theta-aluminum oxide(100) slab, 5.8 Å film by HSE06@PBE => calculated bandgap energy 6.0 eV [observed: bulk Al2O3 (θ, C2/m): band gap = 7.4 eV]
YTh3 [Pm-3m] by r²SCAN+D3(BJ) => density of states within about 0.2 eV of the Fermi energy 1.314 states/eV per atom
Ta4GeC3 [P-43m], Va(Ta)^{0} defect, 64-atom cell, from the pure elements by DFT (r2SCAN) => energy of formation 3.9 eV
BaSc2B2O7 [R32] by DFT (PBE) => V/N 18 Å³/atom
TaW2Mo2N5 [P-6m2], Va(Mo)^{0} defect, 40-atom cell by DFT (PBE) => density of states within about 0.4 eV of the Fermi energy 0.444 states/eV per atom
TaMo [Pm-3m] by optB88-vdW => V/N 17 Å³/atom
PbSe [Cmcm], sheet, 1 layer by HSEsol => valence band maximum below the vacuum level 4.9 eV
WMo2VS8 [Imm2], Va(S)^{0} defect (site 2 of 4), 24-atom cell by r²SCAN+D3(BJ)-ATM => density of states within about 0.4 eV of the Fermi energy 0.172 states/eV per atom, spin polarisation near the Fermi level -6.99 %, net spin magnetization integrated over the cell 1.609 μB, highest spin moment of any atom 0.591 μB
ordered InP0.5As0.5(11-20) slab [R3m], 6.3 Å film by DFT (LDA) => valence band maximum below the vacuum level 5.2 eV
MoCoSi(110) slab [F-43m], 7.8 Å film by PET-OMat-S (machine-learned potential) => specific surface energy 1.9 J/m²
Li2MnCoAs2 [P-4m2] by DFT (PBE) (remark: doubtful) => V/N 15 Å³/atom
ordered WS1.5Se0.5 [Pm], nanosheet, 2 layers by r²SCAN+D3(BJ) => mean distance to the closest neighbouring atom 2.424 Å, thickness d from the bottommost to the topmost atom 9.817 Å, average interlayer spacing 6.337 Å